DFT results

## a-Al<sub>2</sub>O<sub>3</sub> (7.2 OH/nm²), diethylzinc adsorbed, surface cell area 1.11 nm²
ωB97M-V//r2SCAN+rVV10 results
remark: not checked against measurements; one patch of a glass that a learned potential made; the slab has a lower form
molecular adsorption energy (negative if bound): -1.15 eV

## amorphous HfO2 with 6.7 OH per nm², (cyclopentadienyl)tris(dimethylamido)hafnium adsorbed on a full inhibitor layer of methanesulfonic acid (bound by MeSO3H + OH* → CH3SO3* + H2O; 4.2 per nm²), 1.19 nm² cell
r2SCAN+rVV10 results
remark: not checked against measurements; one patch of a glass that a learned potential made
molecular adsorption energy (negative if bound): -0.77 eV

## a-SiO<sub>2</sub> (4.1 OH/nm²), bis(ethylcyclopentadienyl)ruthenium adsorbed on a full inhibitor layer of trimethoxy(propyl)silane (bound by Si(nPr)(OMe)3 + H* → SiC5H13O2* + CH4O; 2.8 per nm²), less one molecule per cell,, surface cell area 1.45 nm²
ωB97M-V//r2SCAN+rVV10 results
remark: not checked against measurements; one patch of a glass that a learned potential made; the slab has a lower form
molecular adsorption energy (negative if bound): -0.93 eV

## bare TiN(100) slab, MoOCl4 adsorbed on a full inhibitor layer of butanethiol (bound by BuSH → C4H9S* + ½ H2; 5.6 per nm²), less one molecule per cell,, surface cell area 1.78 nm²
optB88-vdW//r2SCAN+rVV10 results
remark: not checked against measurements; it binds more strongly between the inhibitors; the adsorbed precursor is ionized, so this holds only at about one per cell; the reference layer relaxed to a lower form
molecular adsorption energy (negative if bound): -1.34 eV

## bare tungsten(110), bis(ethylbenzene)molybdenum adsorbed on a full inhibitor layer of trimethoxy(propyl)silane (bound by Si(nPr)(OMe)3 → SiC5H13O2* + CH2O* + ½ H2; 2.0 per nm²), surface cell area 1.48 nm²
r2SCAN+rVV10 results
remark: not checked against measurements; the reference layer relaxed to a lower form
molecular adsorption energy (negative if bound): -0.87 eV

## bare Ru(0001), dichlorobis(cyclopentadienyl)hafnium adsorbed on a full inhibitor layer of aniline (bound by aniline → C6H6N* + ½ H2; 1.9 per nm²), 1.57 nm² cell
optB88-vdW//r2SCAN+rVV10 results
remark: not checked against measurements
molecular adsorption energy (negative if bound): -1.05 eV

## bare copper(111), tetrakis(tert-butoxo)hafnium adsorbed on a full inhibitor layer of pyridine (bound by pyridine → C5H4N* + ½ H2; 4.7 per nm²), less one molecule per cell,, surface cell area 1.48 nm²
r2SCAN+rVV10 results
remark: not checked against measurements
molecular adsorption energy (negative if bound): -0.97 eV

## amorphous Si3N4 with 4.3 NH2 and 4.3 NH per nm², carrying the product of Ru(chd)(CO)3 → Ru(chd)(CO)2* + CO, H2 adsorbed, surface cell area 1.16 nm²
HSE06-D3(BJ)//r2SCAN+rVV10 results
remark: not checked against measurements; one patch of a glass that a learned potential made; the slab has a lower form
molecular adsorption energy (negative if bound): -0.19 eV

## a-Ta<sub>2</sub>O<sub>5</sub> (4.7 OH/nm²), MoCl5 adsorbed on a full inhibitor layer of aniline (bound by aniline + OH* → C6H6N* + H2O; 3.9 per nm²), surface cell area 1.27 nm²
HSE06-D3(BJ)//r2SCAN+rVV10 results
remark: not checked against measurements; its electronic state is in doubt; one patch of a glass that a learned potential made; the adsorbed precursor is ionized, so this holds only at about one per cell; the slab has a lower form
molecular adsorption energy (negative if bound): -1.01 eV

## bare molybdenum(110), MoOCl4 adsorbed on a full inhibitor layer of butylphosphonic acid (bound by BuPO3H2 → PC4H10O3* + ½ H2; 5.9 per nm²), less one molecule per cell,, surface cell area 1.54 nm²
rev-vdW-DF2//r2SCAN+rVV10 results
remark: not checked against measurements; the adsorbed precursor is ionized, so this holds only at about one per cell; the reference layer relaxed to a lower form
molecular adsorption energy (negative if bound): -2.18 eV

## hydroxylated monoclinic ZrO2(-111), with 4.5 bridging OH per nm², tricarbonyl(trimethylenemethane)ruthenium adsorbed on a full inhibitor layer of acetic acid (bound by AcOH + OH* → C2H3O2* + H2O; 4.5 per nm²), less one molecule per cell,, 1.33 nm² cell
optB88-vdW//r2SCAN+rVV10 results
remark: not checked against measurements
molecular adsorption energy (negative if bound): -1.04 eV